Within transition-state theory on RPBE with PBEsol's prefactor, an adsorbed Ag monomer at a type-B step (triangular microfacet) on Pt(111) (remark: the same calculation in r2SCAN+rVV10 missed its lab check on barriers; the program warned about an electronic state) is found to have a step-down hop rate per path at 25 °C of 8.7e+07 s⁻¹, a step-down hop rate per path at 100 °C of 6.4e+08 s⁻¹, a step-down hop rate per path at 250 °C of 6.1e+09 s⁻¹ and a step-down hop rate per path at 400 °C of 2.1e+10 s⁻¹.
Within DFT (r2SCAN), As-doped ZnSe (F-43m, 6.25% of Se sites substituted, 1.4×10²¹ cm⁻³) (periodic charge-neutral doping, pristine r2SCAN lattice constants, SOC not included) (remark: the same calculation in HSE06 missed its lab check) is found to have a computed Δ(E_C − E_V) of the pristine host with the same density p of jellium-compensated holes of 0.037 eV, an absorption-edge upshift ΔE (undoped host + jellium, same hole concentration p) of 0.463 eV, a Drude effective mass of the pure host with as many valence-band holes on a homogeneous negative background of 0.724 m₀ and a bare plasma energy of the undoped host with the same number of holes in jellium of 1.62 eV.
a Ge dangling bond (backed by two Ge and one O) near the interface of HfO2 on Ge(001) (0.4 Å into the Ge from interface 2, the lower (001) face of Ge against HfO2, total charge 0, reaction: among the atoms of Ge-H + HF, a step that breaks Ge-H, O-Hf, Hf-O, O-H and Hf-F and forms Ge-F, Hf-O and H-H) was studied in DFT (r2SCAN) (remark: one path at one site in one model; an end point may not be fully relaxed; may include a change elsewhere in the stack; not checked against measurements), where its product-state energy referenced to the isolated neutral passivated defect and gaseous HF equals -0.06 eV.
Within rev-vdW-DF2 on r2SCAN+rVV10 geometries, one Br atom on free-standing monolayer h-BN with a Stone–Wales defect (final site on arrival from beneath the relaxed defect, whose faces are inequivalent and one called upper) (remark: bonds of the sheet break open; new bonds form within the sheet; the atom heals the defect) is found to have a total magnetic moment of 1 Bohr magnetons.